Simulation summary

| Crystal | Symmetry | Case | Functional | Remark | Result |
|---|---|---|---|---|---|
| aluminum | Fm-3m, cubic | free-standing wire, 1 nm across and running along [110],, 14 atoms per repeat | r²SCAN | - | density of states at the Fermi level 0.625 states/(eV atom) |
| molybdenum phosphide | P-6m2, hexagonal | self-supporting film (orientation (10-10), thickness 1.12 nm), 8 atomic layers, unlike faces with the top one P-terminated, with 9.7 H atoms/nm² adsorbed in an ordered layer on the top face | PBEsol on rescaled r2SCAN geometries | - | density of states at the Fermi energy per conductor atom 0.536 states/(eV atom) |
| iridium | Fm-3m, cubic | self-supporting film (orientation (110), thickness 0.27 nm), 2 atomic layers | RPBE on rescaled r2SCAN geometries | - | density of states at the Fermi level 1.05 states/(eV atom) |
| tantalum | Im-3m, cubic | self-supporting film (orientation (100), thickness 1.82 nm), 11 atomic layers | RPBE on rescaled r2SCAN geometries | - | density of states at the Fermi level 1.20 states/(eV atom) |
| Ti80Si20 as a non-crystalline solid | - | melt-quenched | LDA on PBEsol geometries | a learned potential made the glass | N(E_F) 1.2 states/(eV atom) |
| Ir20Al80 as a non-crystalline solid | - | melt-quenched | GGA-PBEsol | a learned potential made the glass | N(E_F) 0.29 states/(eV atom) |
| IrAl | Pm-3m, cubic | random distribution of iridium vacancies, 6.1 per 100 lattice sites, or 12% of the Ir sites | LDA on PBEsol geometries | - | density of states at the Fermi level 0.19 states/(eV atom) |
| CoSi2 | Fm-3m | randomly placed P atoms on Si sites, 2.9 per 100 lattice sites, or 4% of the Si sites | LDA on PBEsol geometries | - | density of states at the Fermi level 0.30 states/(eV atom) |
| titanium nitride | Fm-3m, cubic | randomly distributed substitutional O on N sites, 2.9 per 100 lattice sites, or 6% of the N sites | GGA-PBEsol | - | density of states at the Fermi level 0.39 states/(eV atom) |
| amorphous Ru20Si80 | - | melt-quenched | r2SCAN on PBEsol geometries | not fully relaxed; a learned potential made the glass | N(E_F) 0.24 states/(eV atom) |
| Al3Ti | I4/mmm | free-standing 0.69 nm thick (112) film, D022 structure, 3 atomic layers | PBEsol on rescaled r2SCAN geometries | functionals differ widely on its moments | density of states at the Fermi level 0.942 states/(eV atom) |
| CuAl2 | I4/mcm | free-standing 0.57 nm thick (110) film, 5 atomic layers, both faces Al-terminated and cut 1.35 Å above the next Al layer, with 4.9 Cl atoms/nm² adsorbed in an ordered layer on the top face | r²SCAN | - | density of states at the Fermi energy per conductor atom 0.443 states/(eV atom) |
| nickel monoaluminide | Pm-3m, cubic | self-supporting film (orientation (110), thickness 0.4 nm), 2 atomic layers | RPBE on rescaled r2SCAN geometries | - | density of states at the Fermi level 0.741 states/(eV atom) |
| copper | Fm-3m, cubic | self-supporting film (orientation (111), thickness 0.41 nm), 2 atomic layers | r²SCAN | - | density of states at the Fermi level 0.311 states/(eV atom) |
| cobalt monosilicide | P2_13, cubic | random distribution of silicon vacancies, 3.1 per 100 lattice sites, or 6% of the Si sites, begun with parallel moments | r2SCAN on PBEsol geometries | this functional tends to overestimate metals' moments | density of states at the Fermi level 0.26 states/(eV atom) |
| titanium disilicide | Fddd, orthorhombic | randomly distributed substitutional Ti on Si sites, 11.9 per 100 lattice sites, or 18% of the Si sites | LDA on PBEsol geometries | a cell changed shape, which a film might not allow | density of states at the Fermi level 0.65 states/(eV atom) |